Calculated properties

WOI₂ → WI₂ + O (gas phase) | PBE0-D3(BJ)//ωB97X-D3(BJ) (remark: not checked against measurements) | bond dissociation energy (BDE) at 0 K: 7.46 eV
α-As2Te3 (C2/m), Sn on As's site, on the 4i site with 6 Te neighbours at a mean 2.87 Å | HSE06 (remark: spin-orbit coupling matters here, and is left out; a charge may not be stable; this method missed its lab check) | (+1/0) donor level above the valence band: 0.44 eV | donor ionization energy (+1/0): 0.32 eV | acceptor ionization energy (0/-1): 0.48 eV | (0/-1) acceptor level below the conduction band: 0.28 eV
amorphous InGaZnO₄, O atom (bonded to 1 In, 1 Ga and 1 Zn; 3.48 Å from the defect) at interstitial H (charge -1; as H on metal; nearest metals In at 1.9 Å, Ga at 2.0 Å, Zn at 2.6 Å, Ga at 3.1 Å and Zn at 3.4 Å) | LAK on r2SCAN geometries (remark: such values missed their lab check; a learned potential made the glass; usually not the lowest form at this charge; the sign means little, as η is near 1) | ¹⁷O QCC (C_Q): 3.10 MHz
gaseous Co(vtms)(CO)2(NO), vtms: vinyltrimethylsilane | PBE0-D3(BJ) | magnitude of the dipole moment: 2.21 D | energy of the highest occupied molecular orbital: -6.53 eV | theoretical HOMO–LUMO gap: 4.82 eV | zero point energy: 471.9 kJ mol⁻¹ | standard-state entropy at 298 K: 568 J/(mol K) | calculated harmonic wavenumber of the strongest IR absorption band: 1884 cm⁻¹
Mo-doped SnO₂ (P42/mnm, 4.17% of Sn sites substituted, 1.1×10²¹ cm⁻³), periodically repeated neutral dopants, lattice constants fixed at the undoped r2SCAN values, no SOC | LAK on r2SCAN geometries (remark: not checked against measurements) | theoretical mean energy of the lowest majority-spin impurity band in the gap (above the valence band edge): 1.28 eV | theoretical bottom of the lowest majority-spin impurity band in the gap (above the valence band edge): 1.28 eV | theoretical top of the lowest majority-spin impurity band in the gap (above the valence band edge): 1.29 eV | fractional occupation of the lowest-energy majority-spin impurity band in the gap: 100 % | share on Mo of the lowest majority-spin impurity band in the gap: 76 % | share on Mo's neighbors of the lowest majority-spin impurity band in the gap: 9 %
aqueous cleavage of the Si-O bond of Si(OSi(OH)3)2(OH)-OSi(OH)3 (a cluster model of SiO2) by acid hydrolysis with H3O⁺, with 3 extra explicit water molecules and 1 M etchant, via an associative route | PBE0-D3(BJ)/SMD//B3LYP-D4 (remark: this method missed its lab check; probably too high, as the hydronium must stay beside the bond) | ΔG‡(25 °C, largest rise from reactants or any earlier minimum): 96.8 kJ mol⁻¹ | common logarithm of the transition-state theory (TST) rate per bond per second in 1 molar etchant at 25 °C: -4.2
an isolated pair of neutral Li and O atoms, lowest electronic state found, classical scattering by the repulsive part of the potential, O striking Li at rest, by laboratory energy | scalar-relativistic r2SCAN (remark: not checked against measurements) | nuclear stopping cross-section ε_n at an incident energy of 331 eV: 112 eV Å² | nuclear stopping cross-section ε_n at an incident energy of 992 eV: 147 eV Å² | nuclear stopping cross-section ε_n at an incident energy of 3305 eV: 171 eV Å² | nuclear stopping cross-section ε_n at an incident energy of 9916 eV: 148 eV Å²
diamond cubic Si (Fd-3m), B on Si's site next to interstitial Co, charge 0, spin 1, about C3v symmetry, nucleus: Si with 1 B at 2.09 Å and 3 Si at 2.39 Å, 4.26 Å from the atom with the most spin | HSE06 (remark: the isotropic part lacks core polarization) | Si-29 contact hyperfine constant: 4.23 MHz | ²⁹Si anisotropic hyperfine parameter b (with A∥ = a + 2b): -0.19 MHz
solid-phase W(C₂HF₆P)(CO)₅ (with C₂HF₆P given by the SMILES FC(F)(F)PC(F)(F)F), molecular crystal, sp. gr. P-1, Z(primitive) = 2 | rev-vdW-DF2 (remark: this method missed its lab check on differences between like compounds; melting and decomposition are ignored; this method overstates metal-organics' vapor pressures, on average over tenfold; a very soft mode may overstate the entropy and pressure; this functional's sublimation energies depend on the pseudopotentials) | vapour pressure at -50 °C expressed as log₁₀(p/Pa): -1.4 | vapour pressure at 0 °C expressed as log₁₀(p/Pa): 2.2 | vapour pressure at 25 °C expressed as log₁₀(p/Pa): 3.6 | vapour pressure at 50 °C expressed as log₁₀(p/Pa): 4.7 | temperature giving 1 Torr saturation vapor pressure over the solid: 271 K
a-In–Ga–Zn–O with cation ratio In:Ga:Zn = 1:4:1, Ga atom (neighbours O at 1.80, 1.83, 1.98 and 2.23 Å; nearest metal Zn at 2.62 Å; 1.98 Å from the defect) at an O vacancy (charge +1; the missing O was bonded to 1 Ga and 2 Zn; nearest metals Zn at 1.6 Å, Ga at 2.0 Å, Zn at 2.2 Å, Ga at 3.2 Å and In at 3.6 Å) | r2SCAN (remark: not checked against measurements; a learned potential made the glass; this method's Ga and In couplings were 30 to 70% too small in two measured radicals; the isotropic part lacks core polarization; this form is never the stable one in HSE06) | Fermi contact term of the ⁶⁹Ga nucleus: 825 MHz | ⁶⁹Ga principal HFCC (smallest in magnitude): 771 MHz | ⁶⁹Ga hyperfine tensor eigenvalue of second-largest magnitude: 775 MHz | largest-magnitude principal value of the ⁶⁹Ga hyperfine tensor: 929 MHz
cubic Cu (Fm-3m, No. 225), lattice vacancy | r2SCAN (remark: the same calculation in PBEsol missed its lab check) | one third of the trace of the isotropic elastic dipole tensor, Tr(P)/3 (positive if the defect expands the lattice): -3.9 eV
O-covered RuAl(110) at a coverage of 12.0 O atoms/nm², starting from the clean surface, removal of one surface atom as RuO4(g), 1.00 nm² surface cell | RPBE//r2SCAN+rVV10 (remark: not checked against measurements; a rebuilt layer, which a real surface needn't reach; an upper bound; r2SCAN+rVV10's magnetism here may be an artefact; this coverage is unstable against its neighbours, or a lower structure was missed) | energy cost of removal at the easiest site found, with any ligands abstracted from the surface: 9.67 eV
bare (110) face of tungsten, reaction Hf(OiPr)4 → C12H27HfO4* + H* (by C-H scission; Hf(OiPr)4 = tetraisopropoxohafnium) at a full inhibitor layer of acetic acid (bound by AcOH → C2H3O2* + ½ H2; 7.4 per nm²), less one molecule per cell,, 1.48 nm² supercell | r2SCAN+rVV10 | transition-state C–H distance (reacting atoms): 1.72 Å | transition-state H–W distance (reacting atoms): 1.81 Å | transition-state C–W distance (reacting atoms): 2.42 Å
gaseous AlCl2(dmae), name: dichloro(2-dimethylaminoethoxo)aluminium | ωB97X-D3(BJ) | charge on the Al atom from Hirshfeld population analysis (HPA): 0.44 e | min. signed Hirshfeld charge on one Cl atom: -0.25 e | highest q_Hirshfeld among the Cl atoms: -0.24 e | Hirshfeld charge on the 2-dimethylaminoethoxo ligand: 0.06 e
a-Ta₂O₅ slab with 4.7 surface OH per nm², reaction [C2H3O2]* + HfCl4 → Cl* + [C2H3O2]HfCl3* at a full inhibitor layer of acetic acid (bound by AcOH + OH* → C2H3O2* + H2O; 3.9 per nm²), less one molecule per cell,, A = 1.27 nm², P = 10 Pa | transition-state theory on HSE06-D3(BJ)//r2SCAN+rVV10 (remark: not checked against measurements; from a constrained structure, not a true saddle; one patch of a glass that a learned potential made; the slab has a lower form; with estimated vibrations) | log10(k/s⁻¹) from the adsorbed state at 250 °C: 10.3
Lu + Hf system (two neutral atoms in free space), state: lowest found, energy reference: free atoms | scalar-relativistic Hartree-Fock (remark: not checked against measurements; lacks spin-orbit coupling, which matters here) | interaction energy ΔE_int at 1.1 Å: 161.0 eV | interaction energy ΔE_int at 1.2 Å: 102.6 eV | interaction energy ΔE_int at 1.3 Å: 67.03 eV | interaction energy ΔE_int at 1.4 Å: 44.28 eV | interaction energy ΔE_int at 1.5 Å: 29.43 eV | interaction energy ΔE_int at 1.6 Å: 19.76 eV
bare (0001) surface of α-Al₂O₃, surface Al atom (bonded to 3 O, and to Cl of the adsorbate; 0.5 Å above the adsorbate-free surface's top heavy atom) beside reacted SnCl4 (split into Cl3Sn (on Al and O) and Cl (on Al)), areal coverage of 0.73 per square nanometer | r2SCAN on r2SCAN+rVV10 geometries (remark: other products may be lower) | initial-state Bader charge of Al (no core hole): 2.47 e | final-state Bader charge of Al, including the core-hole charge: 2.90 e
gaseous Ga2Cl4H2 in the saturated vapor over solid Ga2Cl4H2, molecular crystal, sp. gr. C2/c, Z(primitive) = 2 | PBE0-D4//rev-vdW-DF2 (remark: the same calculation in rev-vdW-DF2 missed its lab check on differences between like compounds; melting and decomposition are ignored; a very soft mode may overstate the entropy and pressure) | mole fraction in the saturated vapor at a total pressure of 1 Torr: 0.98
the reaction CCHCCH2O* + O* → CCHCCHO* + OH* on Ru(10-11) | optB88-vdW//rev-vdW-DF2 (remark: not checked against measurements) | reaction energy at infinite separation of the adsorbed species: 0.24 eV
non-crystalline Si₃N₄ with 4.3 surface NH₂ and 4.3 surface NH per square nanometer, reaction N-H* + Ru(acac)3 → N-Ru(acac)2* + Hacac (Ru(acac)3 = tris(acetylacetonato)ruthenium) at a full inhibitor layer of acetic acid (bound by AcOH + NH2* → C2H3O2* + NH3; 4.3 per nm²), A = 1.16 nm², P = 10 Pa | transition-state theory on rev-vdW-DF2//r2SCAN+rVV10 (remark: not checked against measurements; from a constrained structure, not a true saddle; its edge-sharing tetrahedra may be unusually reactive; one patch of a glass that a learned potential made; the slab has a lower form; with estimated vibrations) | log10 of the fraction of impinging molecules that react at 250 °C: -39.7
vapor-phase Sn(SiH₃)₂ splitting into neutral Sn(SiH₃) and SiH₃ fragments | B2GP-PLYP-D3(BJ)//ωB97X-D3(BJ) (remark: not checked against measurements) | bond dissociation energy (BDE) at 0 K: 2.24 eV
(101)-oriented α-cristobalite SiO₂ with a single-silanol surface concentration of 4.9 × 10¹⁴ cm⁻², C atom (in a molecule with no bond to the surface; bonded to 2 H and 2 C; C-C 1.53 Å) of intact adsorbed BuPO3H2, areal coverage of 0.61 per square nanometer | r2SCAN on r2SCAN+rVV10 geometries | initial-state Bader charge of C (no core hole): 0.05 e | final-state Bader charge of C, including the core-hole charge: -1.08 e | core-hole-induced increase in the adsorbate's Bader electron count (overestimates CT): 0.05
reaction Ir(MeCp)(chd)* → Ir(cyclo[CH2CHCHCHCHCH])(MeCp)* + H* on Ir(111) precovered with 1.2 (MeCp) per nm², 1.61 nm² cell, chd: 1,3-cyclohexadiene | rev-vdW-DF2 | length of the breaking C-H bond in the transition state: 1.54 Å | ν‡ (magnitude of the imaginary frequency, fixed slab): 794 cm⁻¹ | net Bader charge of the adsorbate at the transition state: 0.07 e | ZPE difference between transition state and initial state: -0.15 eV
reaction Ni(Me-amd)2* → Ni(Me-amd)* + Me-amd* on Ni/Si-terminated NiSi(111), Me-amd: N,N'-dimethylacetamidinate | harmonic transition-state theory on RPBE//rev-vdW-DF2 | log10 of the forward rate coefficient in s⁻¹ at 200 °C: 11.2 | log10 of the forward rate coefficient in s⁻¹ at 300 °C: 11.5 | log10 of the forward rate coefficient in s⁻¹ at 400 °C: 11.7 | log10 of the reverse rate coefficient in s⁻¹ per surface site at 300 °C, for unit coverages of the reacting species: -3.2 | log10 of the reaction probability per gas-surface collision at 300 °C: 0.0